First-principles data

Calculations on the (100) facet of Cd4HgSSe4 [Imm2] (6.4 Å film) with DFT-HSE06 yield an ionization energy of 6.07 eV.
Calculations on a sheet of WMoS4 [Cmm2] (2 layers) with DFT (LDA) yield an ionization energy of 5.65 eV.
Calculations on the (001) surface of BaCuBSe3 [C2/m] (7.1 Å film) with vdW-DF yield an ionization energy of 4.20 eV.
Calculations on the (100) surface of Mg3SSe2 [Immm] (5.7 Å film) with DFT-r2SCAN yield an ionization energy of 4.79 eV.
Calculations on the (100) surface of Mg2ZnN2 [C2/m] (13.9 Å film) with DFT-HSE06 yield an ionization energy of 4.80 eV.
Calculations on the (11-20) facet of HgBiAs [P3m1] (4.1 Å film) with r²SCAN+SOC yield an ionization energy of 4.57 eV.
Calculations on the (11-20) surface of RbNaHgF6 [P312] (8.8 Å film) with HSEsol yield an ionization energy of 8.25 eV.
Calculations on a sheet of InGaSeTe [P3m1] (1 layer) with rVV10 (remark: doubtful) yield an ionization energy of 5.52 eV.
With DFT-PBEsol, we obtain for the (010) facet of IrAsTe [Pca21] (12.3 Å film) an ionization energy of 5.03 eV.
With N12, we obtain for the (100) facet of YAgS2 [P2/m] (6.5 Å film) an ionization energy of 4.82 eV.
Calculations on the (11-20) surface of MgZn2SSe2 [P3m1] (4.0 Å film) with DFT-HSE06 yield an ionization energy of 6.64 eV.
With DFT-PBEsol, we obtain for a sheet of SnS2 an ionization energy of 6.75 eV.
Calculations on the (11-20) facet of ScIn2N3 [P3m1] (7.0 Å film) with AM05 yield an ionization energy of 4.39 eV.
Calculations on the (100) surface of CdHg4S2Se3 [Imm2] (8.5 Å film) with SOGGA yield an ionization energy of 5.40 eV.
Calculations on the (110) surface of Rb2KOCl [Cmcm] (11.8 Å film) with DFT-r2SCAN yield an ionization energy of 1.95 eV.
Calculations on the (010) facet of Al2PN [Cm] (10.4 Å film) with HSE06@PBE yield an ionization energy of 6.15 eV.
Calculations on the (010) surface of imiterite (Ag2HgS2) [P21/c] (11.8 Å film) with HSE12s yield an ionization energy of 6.08 eV.
With PBEsol+U+SOC, we obtain for the (010) surface of EuH2 [Pnma] (5.4 Å film) an ionization energy of 2.32 eV.
With HISS, we obtain for the (11-20) facet of CsCrSe2 [R-3m] (9.6 Å film) an ionization energy of 3.89 eV.
With DFT-PBEsol, we obtain for the (010) surface of Sr2ScBiO6 [P21/c] (8.7 Å film) an ionization energy of 5.96 eV.
Calculations on the (100) facet of Mg2Zn3S5 [I-4m2] (3.9 Å film) with DFT-HSE06 yield an ionization energy of 7.08 eV.
With HSE12s+SOC, we obtain for a nanosheet of FeC6Sn2N6 [P-3] (1 layer) an ionization energy of 6.71 eV.
With DFT-HSE06, we obtain for the (11-20) facet of In5N3P2 [R3m] (5.6 Å film) an ionization energy of 5.53 eV.
Calculations on a sheet of Ga2SnI6 [R3] (1 layer) with HISS yield an ionization energy of 6.73 eV.